First-principles data

chalcopyrite CuGaTe2 (space group I-42d), (110) surface by PET-MAD -> adsorption energy of whole H2S by a learned potential, which relaxed the structures -0.70 eV